O7 Ta1 Y3 (011) (Cmcm), O-terminated, with 2 O beneath, from the bulk band edges; r2SCAN meta-GGA; ionization potential (IP): 6.32 eV
LiMg4Os2H13 (P63/mmc), (0001) surface, ending in MgH3 over Os, from the bulk band edges; HSE06 hybrid DFT; ionization potential (IP): 5.95 eV
Zn2Sn2SbAs3 (C2), (001) surface, ending in half a plane of Sb over Zn, from the bulk band edges; r2SCAN+rVV10; ionization potential (IP): 4.55 eV
Al1 Cr4 Ni1 S8 (310) (F$\bar{4}$3m), terminated by NiCrS$_2$ (out of NiAlCr$_2$S$_4$), with a half-occupied layer of Cr$_2$S$_4$, AlCrS$_2$ (out of NiAlCr$_2$S$_4$) and Cr$_2$S$_4$ beneath, from the bulk band edges; r2SCAN meta-GGA; ionization potential (IP): 5.38 eV